When CrB-type YbSi in Cmcm is calculated with DFT (r2SCAN), the mean atoms-in-molecules (AIM) basin volume for Yb is 17.4 Å³ and the mean atoms-in-molecules (AIM) basin volume for Si is 26.1 Å³. When MnFeAs in P-62m is calculated with DFT (r2SCAN), the mean atoms-in-molecules (AIM) basin volume for Mn is 11.7 Å³, the mean atoms-in-molecules (AIM) basin volume for Fe is 11.9 Å³ and the mean atoms-in-molecules (AIM) basin volume for As is 18.9 Å³. When ScCuP2 in Fmm2 is calculated with DFT (r2SCAN), the mean atoms-in-molecules (AIM) basin volume for Sc is 10.4 Å³, the mean atoms-in-molecules (AIM) basin volume for Cu is 11.3 Å³ and the mean atoms-in-molecules (AIM) basin volume for P is 19.4 Å³. We ran r2SCAN+U on FeInGaF₆ in C2 and found that its mean atoms-in-molecules (AIM) basin volume for Fe is 10.2 Å³, its mean atoms-in-molecules (AIM) basin volume for In is 30.9 Å³, its mean atoms-in-molecules (AIM) basin volume for Ga is 6.5 Å³ and its mean atoms-in-molecules (AIM) basin volume for F is 15.7 Å³. We ran DFT (r2SCAN) on BaMgPdSn2 in I-4m2 and found that its mean atoms-in-molecules (AIM) basin volume for Ba is 28.0 Å³, its mean atoms-in-molecules (AIM) basin volume for Mg is 7.5 Å³, its mean atoms-in-molecules (AIM) basin volume for Pd is 26.9 Å³ and its mean atoms-in-molecules (AIM) basin volume for Sn is 35.4 Å³. When C₂H₃CuN₄S in P2₁/c is calculated with r2SCAN+rVV10, the mean atoms-in-molecules (AIM) basin volume for Cu is 13.5 Å³, the mean atoms-in-molecules (AIM) basin volume for C is 8.4 Å³, the mean atoms-in-molecules (AIM) basin volume for N is 11.6 Å³, the mean atoms-in-molecules (AIM) basin volume for H is 6.0 Å³ and the mean atoms-in-molecules (AIM) basin volume for S is 21.7 Å³. When Nb2Ru3Ir3 in Pmmm is calculated with DFT (r2SCAN), the mean atoms-in-molecules (AIM) basin volume for Nb is 11.4 Å³, the mean atoms-in-molecules (AIM) basin volume for Ru is 14.6 Å³ and the mean atoms-in-molecules (AIM) basin volume for Ir is 16.9 Å³. When RbCdSb in P6₃/mmc is calculated with r2SCAN+rVV10, the mean atoms-in-molecules (AIM) basin volume for Rb is 30.3 Å³, the mean atoms-in-molecules (AIM) basin volume for Cd is 30.3 Å³ and the mean atoms-in-molecules (AIM) basin volume for Sb is 48.4 Å³. When Ag₃ScCl₆ in R3̄ is calculated with DFT (r2SCAN), the mean atoms-in-molecules (AIM) basin volume for Ag is 20.4 Å³, the mean atoms-in-molecules (AIM) basin volume for Sc is 9.7 Å³ and the mean atoms-in-molecules (AIM) basin volume for Cl is 27.6 Å³. We ran DFT (r2SCAN) on Ra₄Ni₃CoS₈ in Amm2 and found that its mean atoms-in-molecules (AIM) basin volume for Ra is 29.4 Å³, its mean atoms-in-molecules (AIM) basin volume for Ni is 11.6 Å³, its mean atoms-in-molecules (AIM) basin volume for Co is 11.7 Å³ and its mean atoms-in-molecules (AIM) basin volume for S is 27.4 Å³. When Pd₂Pt₅B₂ in P1̄ is calculated with DFT (r2SCAN), the mean atoms-in-molecules (AIM) basin volume for Pd is 14.9 Å³, the mean atoms-in-molecules (AIM) basin volume for Pt is 17.3 Å³ and the mean atoms-in-molecules (AIM) basin volume for B is 5.5 Å³. When KNp₂Cl₈ in P1̄ is calculated with r2SCAN+U, the mean atoms-in-molecules (AIM) basin volume for K is 22.1 Å³, the mean atoms-in-molecules (AIM) basin volume for Np is 18.9 Å³ and the mean atoms-in-molecules (AIM) basin volume for Cl is 28.3 Å³. When copper cobalt tin selenide in I4̄ is calculated with DFT (r2SCAN), the mean atoms-in-molecules (AIM) basin volume for Cu is 15.2 Å³, the mean atoms-in-molecules (AIM) basin volume for Co is 14.4 Å³, the mean atoms-in-molecules (AIM) basin volume for Sn is 21.8 Å³ and the mean atoms-in-molecules (AIM) basin volume for Se is 28.6 Å³. When Ba₂BiCoO₆ in I4/mmm is calculated with r2SCAN+U, the mean atoms-in-molecules (AIM) basin volume for Ba is 21.8 Å³, the mean atoms-in-molecules (AIM) basin volume for Bi is 12.2 Å³, the mean atoms-in-molecules (AIM) basin volume for Co is 7.8 Å³ and the mean atoms-in-molecules (AIM) basin volume for O is 13.0 Å³. We ran DFT (r2SCAN) on Tl3TiOF5 in P1 and found that its mean atoms-in-molecules (AIM) basin volume for Tl is 29.1 Å³, its mean atoms-in-molecules (AIM) basin volume for Ti is 6.8 Å³, its mean atoms-in-molecules (AIM) basin volume for O is 15.6 Å³ and its mean atoms-in-molecules (AIM) basin volume for F is 14.7 Å³. We ran DFT (r2SCAN) on Na₄U₃RuN₈ in R3̄m and found that its mean atoms-in-molecules (AIM) basin volume for Na is 8.6 Å³, its mean atoms-in-molecules (AIM) basin volume for U is 15.4 Å³, its mean atoms-in-molecules (AIM) basin volume for Ru is 16.4 Å³ and its mean atoms-in-molecules (AIM) basin volume for N is 15.4 Å³.